Calculated properties

Within PBEsol, Sr2Fe3O5 (space group Immm) (on the lattice of Sr2Cu3O5) is found to have a net magnetic moment of 1.05 μB per atom.